First-principles data

## MnTiO₃-II, ε_biax = -3% in the (0001) plane
DFT (PBE) results
total magnetic moment per atom: 0.00 μ_B/atom

## Cs₃MnF₅ in P4/mbm
r2SCAN meta-GGA results
total magnetic moment per atom: 0.56 μ_B/atom